{"formula": "NaOCN", "sg": "R3m", "xc": "r2SCAN", "refractive indices for light polarised (across c)": 1.377, "refractive indices for light polarised (along c)": 1.621, "measured": "refractive index 1.389 (F5_1 type, at 589 nm, in the basal plane), refractive index 1.627 (F5_1 type, at 589 nm, along c)"}
{"formula": "orthorhombic Ag5VS4F2", "sg": "Amm2", "xc": "r2SCAN", "remark": "signs depend on the cell's orientation", "piezoelectric stress coefficient (e15) [C/m²]": -0.63, "piezoelectric stress coefficient (e24) [C/m²]": 0.45, "piezoelectric stress coefficient (e31) [C/m²]": -0.31, "piezoelectric stress coefficient (e32) [C/m²]": 0.05, "piezoelectric stress coefficient (e33) [C/m²]": -0.47}